Calculated properties

## thermal atomic layer deposition of W on W(110) using W(C6H6)2, O3 and H2, pulsed in that order, doses: 10 Pa for 2 s then 100 Pa for 10 s then 100 Pa for 10 s, with 5 s purges
a mean-field microkinetic model on RPBE//rev-vdW-DF2 (worse than guessing on published processes) results
remark: this model missed its lab check; the model has no sink for the precursor's carbon, so any that stays limits growth; saturation is unsure, as dense layers rebuild the surface; no growth of W; that may be false, as this functional puts deposition too far uphill
net W growth per cycle (400 °C): 0.013 atoms/nm²